MgTi₃O₆ (R-3) was studied in r2SCAN+rVV10 (remark: doubtful: the gap is so narrow that the bands may be inverted), where its hole conductivity effective mass (directional harmonic mean) equals 1.705 m0.
Al substituting for Mn (8-fold site) in La3Mn2Sb3O14 (R-3m) (1 in 4) was studied in PBE0 (remark: doubtful: the moment doesn't fit the electron count, so bands are partly filled on this k-mesh), where its calculated widest band gap in the vicinity of the Fermi level equals 2.172 eV, its calculated gap between the highest occupied and lowest unoccupied levels equals 0.000 eV, its total spin magnetic moment of the cell equals 15 μ_B and its largest on-site spin moment equals 4.454 μ_B.
Within GGA-PBEsol, La₂Mo₂C₃ (010) (C2/m) (8.6 Å slab) is found to have an average DOS within approximately ±0.2 eV of the Fermi level of 0.521 states/eV per atom.
Within WC, NbRh₅Si (P4/mmm) is found to have an average DOS within approximately ±0.4 eV of the Fermi level of 0.748 states/eV per atom.
Al2O3 (P21/c) was studied in HSE, where its calculated smallest valence-to-conduction band gap at the same k-point equals 6.234 eV. Experiment gives Al2O3 (α (sapphire), R-3c) a band gap of 8.8 eV.
Within GGA-PBEsol, the Si_Ga defect (site 1 of 2) in MnRu₄FeGa₂ (P4/mmm) (sublattice concentration 1/8) (remark: doubtful: the average over energy may be far from the value at the Fermi level itself, and can even change the other way) is found to have a DOS spin polarization near EF of 44.33 %.
Within PET-MAD-S 1.6 (machine-learned potential), Cs₂SrSn₂Se₄ (C2/m) is found to have a bulk modulus K of 20 GPa.
A neutral Co vacancy in NbFeCo4 (F-43m) (24-atom cell, from the pure elements) was studied in GGA-PBEsol, where its E_form equals 1.5 eV.
Within PET-OMat-S (machine-learned potential), Sc₂ZrNiCu₂Al₂Ga (Amm2) (remark: doubtful: it relaxed to a cell whose proportions differ from the given one's by over 8%) is found to have a ΔEf of -0.5 eV/atom.
Within HSE, the Cd_Mg⁰ defect (site 2 of 2) in MgCd₂ZnO₄ (P3m1) (periodic cell with 48 atoms) is found to have a calculated widest band gap in the vicinity of the Fermi level of 1.181 eV and a calculated gap between the highest occupied and lowest unoccupied levels of 1.181 eV.
chalcopyrite ZnSiAs2 (I-42d) was studied in HISS, where its calculated widest band gap in the vicinity of the Fermi level equals 2.042 eV and its calculated gap between the highest occupied and lowest unoccupied levels equals 2.042 eV. Measurements on it find a band gap of 1.74 eV (chalcopyrite, 300 K).
Within HSE, CsTl₂NbTeSe₃ (Cm) is found to have a mean Te NN distance of 2.638 Å and a mean Se NN distance of 2.386 Å.
The Se_P defect (site 3 of 6) in In₃Ga₄P₆As (Imm2) (sublattice concentration 1/12) was studied in GGA-PBEsol, where its energy of substitution equals 0.5 eV.
Y3Pd2In3 (P31m) was studied in HSE, where its average DOS within approximately ±0.4 eV of the Fermi level equals 0.490 states/eV per atom.
Within MACE-MPA-0 (machine-learned potential), Ta₈V₈Fe₅Co₃ (P422) is found to have a cell volume per atom of 14 Å³/atom.
Within r2SCAN+rVV10, I substituting for Te in Y2BiTe (R-3m) (1 in 7) is found to have an energy of substitution of 1.2 eV.